Ca2RhZrO6 (P2_1/c) by r2SCAN => magnetic moment at the Rh site 0.52 μ_B
Hf3CoSi3 (C2/m) by r2SCAN => compression modulus 169 GPa
Ir6Sn5B2 (P-62m) by r2SCAN => mean Bader basin volume V_Bader of Ir 19.2 Å3, mean Bader basin volume V_Bader of Sn 17.4 Å3, mean Bader basin volume V_Bader of B 6.1 Å3
Ru2NbGa (P4/mmm) by r2SCAN => 400–700 nm absorption cross section per volume of a sphere in water in the small-particle limit 7.0 μm²/μm³, 700–1350 nm absorption cross section per volume of a sphere in water in the small-particle limit 2.6 μm²/μm³